[r2SCAN meta-GGA] thortveitite-type Mg2As2O7: bulk-to-shear modulus ratio = 2.06, speed of sound (longitudinal) = 6.95 km s⁻¹, v_t = 3.77 km s⁻¹, mean sound velocity v_m = 4.21 km s⁻¹, characteristic Debye temperature Θ = 550 K, minimum lattice thermal conductivity κ_min = 1.6 W m⁻¹ K⁻¹
[r2SCAN+U] NiCrO5P (C2/c): bulk-to-shear modulus ratio = 1.81, speed of sound (longitudinal) = 8.46 km s⁻¹, v_t = 4.77 km s⁻¹, mean sound velocity v_m = 5.31 km s⁻¹, characteristic Debye temperature Θ = 718 K, minimum lattice thermal conductivity κ_min = 2.1 W m⁻¹ K⁻¹
[r2SCAN meta-GGA] Fe6ZrP4 (P-6m2) (remark: metallic, and in good metals electrons carry most of the heat): bulk-to-shear modulus ratio = 1.34, speed of sound (longitudinal) = 6.60 km s⁻¹, v_t = 4.04 km s⁻¹, mean sound velocity v_m = 4.46 km s⁻¹, characteristic Debye temperature Θ = 581 K, minimum lattice thermal conductivity κ_min = 1.6 W m⁻¹ K⁻¹
[r2SCAN meta-GGA] In7Sc3 (C2/m) (remark: metallic, and in good metals electrons carry most of the heat): bulk-to-shear modulus ratio = 1.84, speed of sound (longitudinal) = 4.11 km s⁻¹, v_t = 2.31 km s⁻¹, mean sound velocity v_m = 2.57 km s⁻¹, characteristic Debye temperature Θ = 270 K, minimum lattice thermal conductivity κ_min = 0.61 W m⁻¹ K⁻¹
[r2SCAN+rVV10] C28H30MnN6O8S2 (P-1): bulk-to-shear modulus ratio = 3.33, speed of sound (longitudinal) = 3.66 km s⁻¹, v_t = 1.70 km s⁻¹, mean sound velocity v_m = 1.91 km s⁻¹, characteristic Debye temperature Θ = 263 K, minimum lattice thermal conductivity κ_min = 0.84 W m⁻¹ K⁻¹
[r2SCAN meta-GGA] Sn3CuSc3 (C2/m) (remark: metallic, and in good metals electrons carry most of the heat): bulk-to-shear modulus ratio = 2.18, speed of sound (longitudinal) = 4.62 km s⁻¹, v_t = 2.47 km s⁻¹, mean sound velocity v_m = 2.75 km s⁻¹, characteristic Debye temperature Θ = 294 K, minimum lattice thermal conductivity κ_min = 0.68 W m⁻¹ K⁻¹
[r2SCAN+U] Mn6MgO12 (Cc): bulk-to-shear modulus ratio = 1.58, speed of sound (longitudinal) = 7.12 km s⁻¹, v_t = 4.17 km s⁻¹, mean sound velocity v_m = 4.63 km s⁻¹, characteristic Debye temperature Θ = 632 K, minimum lattice thermal conductivity κ_min = 1.8 W m⁻¹ K⁻¹
[r2SCAN+rVV10] BiSbS3 (Pnma): bulk-to-shear modulus ratio = 3.37, speed of sound (longitudinal) = 2.82 km s⁻¹, v_t = 1.30 km s⁻¹, mean sound velocity v_m = 1.47 km s⁻¹, characteristic Debye temperature Θ = 146 K, minimum lattice thermal conductivity κ_min = 0.34 W m⁻¹ K⁻¹
[r2SCAN meta-GGA] Sc2MgCBi (P4/mmm) (remark: metallic, and in good metals electrons carry most of the heat): bulk-to-shear modulus ratio = 1.33, speed of sound (longitudinal) = 5.57 km s⁻¹, v_t = 3.41 km s⁻¹, mean sound velocity v_m = 3.77 km s⁻¹, characteristic Debye temperature Θ = 423 K, minimum lattice thermal conductivity κ_min = 0.98 W m⁻¹ K⁻¹
[r2SCAN meta-GGA] Er2ZnS2O14Te2 (P-1): bulk-to-shear modulus ratio = 1.60, speed of sound (longitudinal) = 4.20 km s⁻¹, v_t = 2.45 km s⁻¹, mean sound velocity v_m = 2.72 km s⁻¹, characteristic Debye temperature Θ = 341 K, minimum lattice thermal conductivity κ_min = 0.90 W m⁻¹ K⁻¹
[r2SCAN+U] SrV2O4 (Pmmn): bulk-to-shear modulus ratio = 2.18, speed of sound (longitudinal) = 6.61 km s⁻¹, v_t = 3.52 km s⁻¹, mean sound velocity v_m = 3.94 km s⁻¹, characteristic Debye temperature Θ = 500 K, minimum lattice thermal conductivity κ_min = 1.4 W m⁻¹ K⁻¹
[r2SCAN meta-GGA] Zn2Ag5Ca2 (P4/mmm) (remark: metallic, and in good metals electrons carry most of the heat): bulk-to-shear modulus ratio = 3.93, speed of sound (longitudinal) = 3.54 km s⁻¹, v_t = 1.54 km s⁻¹, mean sound velocity v_m = 1.74 km s⁻¹, characteristic Debye temperature Θ = 191 K, minimum lattice thermal conductivity κ_min = 0.50 W m⁻¹ K⁻¹
[r2SCAN+U] V3NiO8 (C2): bulk-to-shear modulus ratio = 0.21, speed of sound (longitudinal) = 2.44 km s⁻¹, v_t = 1.97 km s⁻¹, mean sound velocity v_m = 2.08 km s⁻¹, characteristic Debye temperature Θ = 231 K, minimum lattice thermal conductivity κ_min = 0.49 W m⁻¹ K⁻¹
[r2SCAN+rVV10] Bi2SnHg (R-3m) (remark: metallic, and in good metals electrons carry most of the heat): bulk-to-shear modulus ratio = 3.08, speed of sound (longitudinal) = 2.76 km s⁻¹, v_t = 1.31 km s⁻¹, mean sound velocity v_m = 1.48 km s⁻¹, characteristic Debye temperature Θ = 142 K, minimum lattice thermal conductivity κ_min = 0.31 W m⁻¹ K⁻¹
[r2SCAN meta-GGA] Cr5GaSe8 (F-43m) (remark: metallic, and in good metals electrons carry most of the heat): bulk-to-shear modulus ratio = 2.37, speed of sound (longitudinal) = 4.71 km s⁻¹, v_t = 2.44 km s⁻¹, mean sound velocity v_m = 2.74 km s⁻¹, characteristic Debye temperature Θ = 294 K, minimum lattice thermal conductivity κ_min = 0.69 W m⁻¹ K⁻¹
[r2SCAN meta-GGA] In3RhMgBa (Pmma) (remark: metallic, and in good metals electrons carry most of the heat): bulk-to-shear modulus ratio = 2.17, speed of sound (longitudinal) = 3.36 km s⁻¹, v_t = 1.79 km s⁻¹, mean sound velocity v_m = 2.00 km s⁻¹, characteristic Debye temperature Θ = 203 K, minimum lattice thermal conductivity κ_min = 0.45 W m⁻¹ K⁻¹